DFT results

| compound | space group | theory | shear modulus [GPa] | elastic modulus [GPa] |
|---|---|---|---|---|
| TiMo₃Te₈ | P3̄m1, no. 164 | r2SCAN+D4 | 18 | 47 |